Simulation summary

Crystal & System & Theory & Remark & Result \\
\hline
(C_O + H) near the a-SiO2/a-InGaZnO4 interface (model 2) & 3.7 Å into the amorphous InGaZnO4 from interface 1 & r2SCAN & one site in one model; includes a wider rearrangement of the stack; an unsure charge correction; the passivant doesn't stay bonded at the defect; its depth differs with its charge; not checked against measurements & passivation reaction energy referenced to H2 molecules, with the Fermi level at mid-gap of amorphous InGaZnO4 (negative = exothermic) -0.74 eV \\
an O vacancy with added H near the interface of amorphous Al2O3 on amorphous InGa3Zn2O8 & 2.0 Å into the amorphous Al2O3 from interface 1 & r2SCAN & one site in one model; the defect moves or rebonds away from this site; an unsure charge correction; a lower structure may be missing; the passivant doesn't stay bonded at the defect; includes a wider rearrangement of the stack; not checked against measurements & passivation reaction energy referenced to H2 molecules, with the Fermi level at mid-gap of amorphous InGa3Zn2O8 (negative = exothermic) -1.55 eV \\
Ga vacancy with added 3 H near the interface of Al2SiO5 on GaN(0001) & 3.5 Å into the GaN from interface 1, the Ga face, (0001), of GaN against Al2SiO5 & HISS & one site in one model; the defect moves or rebonds away from this site; includes a wider rearrangement of the stack; not checked against measurements & energy of reaction for passivation, with the atomic chemical potential fixed by H2 molecules and EF at the centre of the GaN band gap (negative if energy is released) -6.75 eV \\
Si dangling-bond site (backing atoms Si, Si, O) with incorporated hydrogen in the vicinity of the interface of HfSiO4 with (001)-oriented Si & 0.7 Å into the Si from interface 1, the upper (001) face of Si against HfSiO4 & r2SCAN & one site in one model; a lower structure may be missing; the same calculation in HSE06 missed its lab check & passivation reaction energy ΔEr (products minus reactants, H2 molecules as the atom reservoir, EF at mid-gap of Si) -1.23 eV \\
V_As with H added near the fully strained In0.5Ga0.5As/InP(001) interface & 0.8 Å into the In0.5Ga0.5As from interface 1 & HISS & one site in one model; not checked against measurements & energy of reaction for passivation, with the atomic chemical potential fixed by H2 molecules and EF at the centre of the In0.5Ga0.5As band gap (negative if energy is released) -0.21 eV \\
V_O–2H complex near the o-Hf0.5Zr0.5O2(100)/a-SiO2 interface & 5.7 Å into the amorphous SiO2 from interface 1 & HISS & one site in one model; includes a wider rearrangement of the stack; not checked against measurements & defect passivation reaction energy, H2 molecule chemical-potential reference, exothermic negative, EF at midgap of orthorhombic Hf0.5Zr0.5O2 -2.16 eV \\
V_O with added H near the a-Al2O3/a-InGaZnO4 interface & 2.5 Å into the amorphous InGaZnO4 from interface 2 & HISS & one site in one model; the defect moves or rebonds away from this site; a lower state of another sort isn't counted; a lower structure may be missing; the passivant doesn't stay bonded at the defect; includes a wider rearrangement of the stack; not checked against measurements & passivation reaction energy referenced to H2 molecules, with the Fermi level at mid-gap of amorphous InGaZnO4 (negative = exothermic) -1.52 eV \\
N on Si's site with added H near the interface of Si4O5N2 on Si(001) & 3.9 Å into the Si from interface 1 & r2SCAN & one site in one model; not checked against measurements & passivation reaction energy ΔEr (products minus reactants, H2 molecules as the atom reservoir, EF at mid-gap of Si) -0.86 eV \\